Simulation summary

DFT (r2SCAN) predicts that hexagonal tantalum indium carbide (Ta3In2C2) (P6_3/mmc) has an elastic shear modulus of 102 GPa and a Young's modulus of 255 GPa.

DFT (r2SCAN) gives tetragonal ruthenium monosilicide (I4/mmm) a theoretical density of 8.08 g cm⁻³, a ΔE vs. competing phases of 184 meV per atom, a crystal binding energy relative to isolated atoms of 5.96 eV atom⁻¹ and a DOS(EF) of 0.45 per eV per atom. Measurements on RuSi (FeSi type, P213) find a density of 8.25 g/cm³.

DFT (r2SCAN) gives trigonal BaScHf3Ta2Sb3S18 (0001) (P321) (remark: may be polar) a surface energy σ of 0.2 J/m².

hybrid DFT (HSE06) gives AgSbS (Pnma) a calculated bandgap energy of 0.8 eV.

DFT (r2SCAN) gives rhombohedral radium telluride (Ra4Te3) (R-3m) a formation energy of -1.7 eV atom⁻¹.

r2SCAN+rVV10 gives orthorhombic lithium bismuth gallium oxide (Li7BiGa4O12) (Pmn2_1) a V/N of 11 Å3/atom.

DFT (r2SCAN) predicts that Ta (Cmmm) has a bulk elastic modulus of 205 GPa. When Ta (bcc, Im-3m) is measured, the bulk modulus is 196 GPa.

hybrid DFT (HSE06) gives Al4N5H3 (P3) a calculated minimum direct band gap of 5.05 eV.

derived from a search for surface states (r2SCAN) predicts that wurtzite aluminum arsenide (P6_3mc) (remark: may differ on a face or cut of like energy) has a semi-local surface gap normalised to the bulk value, Eg,surf/Eg,bulk of 86 %.

DFT (r2SCAN) predicts that tetragonal intermetallic Ir5Sn7 (101) (I4mm) has a surface energy σ of 1.2 J/m².

r2SCAN+rVV10 gives orthorhombic KZr2Se3S (Cmcm) a formation energy of -1.6 eV atom⁻¹.

DFT (r2SCAN) predicts that tetragonal praseodymium platinum silicide (PrPtSi) (I4_1md) has a theoretical density of 9.30 g cm⁻³, a ΔE vs. competing phases of -60 meV per atom and a DOS(EF) of 0.67 per eV per atom.